At the rev-vdW-DF2 level, the reaction Ti(CH3)Cl2* → TiCl2* + CH3* on Si-terminated C49-TiSi2(021) (axes a < c < b) (remark: this method puts whole depositions too far uphill; the surface itself rearranges) shows a reaction energy E_rxn, non-interacting separate adsorbates of -0.71 eV.